Calculated properties

r2SCAN predicts that an O atom (bonded to 3 In; to 4 In without the defect; 2.44 Å from the defect) at an O vacancy (charge 0; the missing O was bonded to 3 In; nearest metals In at 1.6 Å, In at 1.8 Å, In at 2.3 Å, Ga at 3.6 Å and In at 3.8 Å) in amorphous In-Ga oxide (In:Ga = 3:1) (remark: such values missed their lab check; a learned potential made the glass) has an electric quadrupole coupling constant C_Q of the O-17 nucleus of 4.62 MHz and an EFG asymmetry parameter η of 0.39.
r²SCAN with semicore states predicts that an O atom (bonded to 3 Ga at 1.88 to 1.90 Å) (the higher in coupling of 2 such) in amorphous In-Ga oxide (In:Ga = 1:5) (defect-free, quenched sample 7) (remark: such values missed their lab check; a learned potential made the glass) has an electric quadrupole coupling constant C_Q of the O-17 nucleus of 6.56 MHz.
LAK on r²SCAN geometries gives an O atom (bonded to 2 Ga and 1 Zn at 1.81 to 1.95 Å) in Ga-Zn-O in the amorphous phase (Ga:Zn at. ratio 5:1) (no defects, quench #3) (remark: such values missed their lab check; a learned potential made the glass) an electric quadrupole coupling constant C_Q of the O-17 nucleus of 4.65 MHz.
LAK on r²SCAN geometries predicts that an O atom (bonded to 2 In and 1 Ga; to 3 In and 1 Ga without the defect; 3.45 Å from the defect) at interstitial H (charge -1; as H on metal; nearest metals In at 1.8 Å, Zn at 2.1 Å, Ga at 2.7 Å, Zn at 3.1 Å and Ga at 3.5 Å) in amorphous oxide with a metal composition of In:Ga:Zn = 3:2:1 (remark: such values missed their lab check; a learned potential made the glass; usually not the lowest form at this charge; the sign means little, as η is near 1) has an electric quadrupole coupling constant C_Q of the O-17 nucleus of 3.15 MHz.
r2SCAN gives an O atom (bonded to 2 Ga and 1 Zn; 2.66 Å from the defect) at an O vacancy holding one H (charge -1; as H on metal; the missing O was bonded to 3 In and 1 Ga; nearest metals Ga at 1.8 Å, In at 2.2 Å, In at 2.4 Å, In at 2.5 Å and Ga at 3.4 Å) in amorphous oxide with a metal composition of In:Ga:Zn = 2:1:2 (remark: such values missed their lab check; a learned potential made the glass; it may ionize in a larger cell; metals trap two of the electrons, and in HSE06 such forms are almost never as stable as charge +1) an electric quadrupole coupling constant C_Q of the O-17 nucleus of 4.58 MHz and an EFG asymmetry parameter η of 0.36.
r²SCAN with semicore states predicts that an O atom (bonded to 3 In and 1 Zn at 2.11 to 2.20 Å) in amorphous In-Ga-Zn oxide (In:Ga:Zn = 1:2:1) (defect-free, quenched sample 8) (remark: such values missed their lab check; a learned potential made the glass) has an electric quadrupole coupling constant C_Q of the O-17 nucleus of -1.91 MHz.
r2SCAN gives an O atom (bonded to 2 In and 1 Zn; 3.56 Å from the defect) at an O vacancy (charge +2; the missing O was bonded to 2 In and 1 Ga; nearest metals Ga at 2.1 Å, In at 2.3 Å, In at 3.2 Å, In at 3.2 Å and Zn at 4.0 Å) in low-density amorphous InGaZnO<sub>4</sub> (4.75 g/cm³) (remark: such values missed their lab check; a learned potential made the glass; includes a lasting rearrangement of the glass) an electric quadrupole coupling constant C_Q of the O-17 nucleus of 3.67 MHz and an EFG asymmetry parameter η of 0.45.
r2SCAN gives an O atom (bonded to 3 In and 1 Ga; 2.96 Å from the defect) at interstitial H (charge +1; as a hydroxyl; nearest metals In at 2.5 Å, In at 2.6 Å, In at 2.8 Å, Ga at 2.9 Å and In at 3.0 Å) in amorphous In-Ga oxide (In:Ga = 2:1) (remark: such values missed their lab check; a learned potential made the glass; includes a lasting rearrangement of the glass) an electric quadrupole coupling constant C_Q of the O-17 nucleus of -2.30 MHz and an EFG asymmetry parameter η of 0.34.
HSE06 on r²SCAN geometries gives an O atom (bonded to 2 Ga; 3.37 Å from the defect) at an O vacancy (charge 0; the missing O was bonded to 3 Ga; nearest metals Ga at 1.5 Å, Ga at 1.5 Å, Ga at 2.4 Å, Ga at 3.0 Å and Ga at 3.0 Å) in In-Ga-O in the amorphous phase (In:Ga at. ratio 1:2) (remark: such values missed their lab check; a learned potential made the glass) an electric quadrupole coupling constant C_Q of the O-17 nucleus of -7.02 MHz.
r2SCAN gives an O atom (neighbours Ga at 1.82 Å (which has 4 O), Ga at 1.84 Å (4 O), In at 2.24 Å (6 O); 1.98 Å from the defect) at an O vacancy (charge +2; the missing O was bonded to 1 In and 2 Ga; nearest metals Ga at 2.2 Å, Ga at 2.3 Å, In at 2.5 Å, Ga at 2.8 Å and Ga at 3.6 Å) in In-Ga-O in the amorphous phase (In:Ga at. ratio 1:1) (remark: such values missed their lab check; a learned potential made the glass; the sign means little, as η is near 1) an electric quadrupole coupling constant C_Q of the O-17 nucleus of 4.73 MHz and an EFG asymmetry parameter η of 0.97.
LAK on r²SCAN geometries predicts that an O atom (bonded to 1 In and 3 Zn; 3.52 Å from the defect) at an O vacancy with one H 3.7 Å away (charge -1; as H on metal; the missing O was bonded to 1 In and 2 Zn; the metals nearest to the vacant site are Zn at 1.7 Å, In at 1.8 Å, Zn at 1.8 Å, Zn at 3.0 Å and In at 3.4 Å) in In-Zn-O in the amorphous phase (In:Zn at. ratio 2:1) (remark: such values missed their lab check; a learned potential made the glass; it may ionize in a larger cell; metals trap two of the electrons, and in HSE06 such forms are almost never as stable as charge +1) has an electric quadrupole coupling constant C_Q of the O-17 nucleus of -2.68 MHz.
r²SCAN with semicore states predicts that an O atom (bonded to 3 In at 2.03 to 2.14 Å) in amorphous oxide with a metal composition of In:Ga:Zn = 4:1:1 (no defects, quench #5) (remark: such values missed their lab check; a learned potential made the glass) has an electric quadrupole coupling constant C_Q of the O-17 nucleus of 5.07 MHz.
LAK on r²SCAN geometries predicts that an O atom (bonded to 4 In; 2.69 Å from the defect) at an O vacancy (charge +2; the missing O was bonded to 4 In; nearest metals In at 2.4 Å, In at 2.4 Å, In at 2.5 Å, In at 2.6 Å and Zn at 3.7 Å) in In-Zn-O in the amorphous phase (In:Zn at. ratio 5:1) (remark: such values missed their lab check; a learned potential made the glass) has an electric quadrupole coupling constant C_Q of the O-17 nucleus of -2.28 MHz.
HSE06 on r²SCAN geometries gives an O atom (bonded to 3 Ga; 3.58 Å from the defect) at interstitial H (charge +1; as a hydroxyl; nearest metals Ga at 2.3 Å, In at 2.6 Å, In at 2.7 Å, In at 2.9 Å and In at 2.9 Å) in amorphous oxide with a metal composition of In:Ga:Zn = 2:3:1 (remark: such values missed their lab check; a learned potential made the glass) an electric quadrupole coupling constant C_Q of the O-17 nucleus of 5.56 MHz.
HSE06 on r²SCAN geometries gives an O atom (bonded to 1 In and 3 Zn; 2.09 Å from the defect) at interstitial H (charge -1; as a hydroxyl; nearest metals In at 2.5 Å, Zn at 2.5 Å, Zn at 2.6 Å, Zn at 2.6 Å and Zn at 2.7 Å) in In-Zn-O in the amorphous phase (In:Zn at. ratio 1:3) (remark: such values missed their lab check; a learned potential made the glass; it may ionize in a larger cell; metals trap two of the electrons, and in HSE06 such forms are almost never as stable as charge +1; includes a lasting rearrangement of the glass) an electric quadrupole coupling constant C_Q of the O-17 nucleus of 2.39 MHz.
LAK on r²SCAN geometries gives an O atom (bonded to 4 Zn; 3.63 Å from the defect) at interstitial H (charge +1; as a hydroxyl; nearest metals Zn at 2.3 Å, Zn at 2.4 Å, Zn at 2.5 Å, Zn at 2.6 Å and Zn at 3.1 Å) in In-Zn-O in the amorphous phase (In:Zn at. ratio 1:5) (remark: such values missed their lab check; a learned potential made the glass) an electric quadrupole coupling constant C_Q of the O-17 nucleus of -1.96 MHz.
r2SCAN predicts that an O atom (bonded to 2 Ga and 1 Zn; 3.22 Å from the defect) at interstitial H (charge -1; as a hydroxyl; nearest metals Zn at 2.5 Å, Zn at 2.6 Å, Zn at 3.0 Å, Ga at 3.0 Å and Zn at 3.2 Å) in Ga-Zn-O in the amorphous phase (Ga:Zn at. ratio 1:1) (remark: such values missed their lab check; a learned potential made the glass; metals trap two of the electrons) has an electric quadrupole coupling constant C_Q of the O-17 nucleus of 4.22 MHz and an EFG asymmetry parameter η of 0.63.
LAK on r²SCAN geometries predicts that an O atom (bonded to 2 Ga and 1 Zn; 3.43 Å from the defect) at an O vacancy holding two H (charge +2; as one H on metal and a hydroxyl; the missing O was bonded to 2 Ga and 1 Zn; nearest metals Zn at 1.7 Å, Ga at 1.8 Å, Ga at 3.1 Å, Ga at 3.3 Å and Ga at 3.3 Å) in Ga-Zn-O in the amorphous phase (Ga:Zn at. ratio 2:1) (remark: such values missed their lab check; a learned potential made the glass; includes a lasting rearrangement of the glass) has an electric quadrupole coupling constant C_Q of the O-17 nucleus of 4.58 MHz.
LAK on r²SCAN geometries gives an O atom (bonded to 1 Ga and 3 Zn; 3.90 Å from the defect) at interstitial H (charge -1; as a hydroxyl; nearest metals Zn at 2.5 Å, Ga at 2.5 Å, Zn at 2.6 Å, Zn at 2.7 Å and Zn at 3.0 Å) in Ga-Zn-O in the amorphous phase (Ga:Zn at. ratio 1:2) (remark: such values missed their lab check; a learned potential made the glass; metals trap two of the electrons, and in HSE06 such forms are almost never as stable as charge +1; includes a lasting rearrangement of the glass) an electric quadrupole coupling constant C_Q of the O-17 nucleus of 3.06 MHz.
LAK on r²SCAN geometries gives an O atom (bonded to 1 Ga and 3 Zn; 3.36 Å from the defect) at interstitial H (charge +1; as a hydroxyl; nearest metals Zn at 2.4 Å, Zn at 2.5 Å, Zn at 2.5 Å, Zn at 2.7 Å and In at 3.2 Å) in amorphous oxide with a metal composition of In:Ga:Zn = 1:1:4 (remark: such values missed their lab check; a learned potential made the glass) an electric quadrupole coupling constant C_Q of the O-17 nucleus of 3.57 MHz.
r2SCAN predicts that an O atom (bonded to 1 In, 1 Ga and 2 Zn; 3.12 Å from the defect) at interstitial H (charge +1; as a hydroxyl; nearest metals Zn at 2.4 Å, Ga at 2.4 Å, In at 2.4 Å, In at 2.5 Å and Zn at 2.6 Å) in amorphous oxide with a metal composition of In:Ga:Zn = 5:1:3 (remark: such values missed their lab check; a learned potential made the glass) has an electric quadrupole coupling constant C_Q of the O-17 nucleus of 2.24 MHz and an EFG asymmetry parameter η of 0.55.
r²SCAN with semicore states gives an O atom (bonded to 3 Ga at 1.82 to 2.00 Å) (the 3rd highest in coupling of 3 such) in Ga<sub>2</sub>O<sub>3</sub> (amorphous) (no defects, quench #8) (remark: such values missed their lab check; a learned potential made the glass) an electric quadrupole coupling constant C_Q of the O-17 nucleus of 4.70 MHz.
HSE06 on r²SCAN geometries predicts that an O atom (bonded to 2 In and 2 Zn; 3.88 Å from the defect) at interstitial H (charge -1; as a hydroxyl; nearest metals Ga at 2.3 Å, In at 2.7 Å, Zn at 2.7 Å, In at 2.9 Å and In at 3.0 Å) in amorphous oxide with a metal composition of In:Ga:Zn = 2:1:3 (remark: such values missed their lab check; a learned potential made the glass; the structure isn't a minimum in HSE06; it may ionize in a larger cell; metals trap two of the electrons, and in HSE06 such forms are almost never as stable as charge +1; the sign means little, as η is near 1) has an electric quadrupole coupling constant C_Q of the O-17 nucleus of 2.16 MHz.
LAK on r²SCAN geometries gives an O atom (bonded to 2 In and 2 Zn at 2.01 to 2.24 Å) in In-Zn-O in the amorphous phase (In:Zn at. ratio 1:2) (no defects, quench #3) (remark: such values missed their lab check; a learned potential made the glass) an electric quadrupole coupling constant C_Q of the O-17 nucleus of -1.38 MHz.